N dangling bond (backed by two Si) with O in place of the N near the interface of nitrided SiO2 on Si(110), depth in Si = 0.2 Å, relative to interface 2; r2SCAN (remark: one site in one model; the defect moves or rebonds away from this site; not checked against measurements); passivation reaction energy (negative if exothermic) exchanging atoms with O2 molecules and N2 molecules (Fermi level at mid-gap of Si) -3.53 eV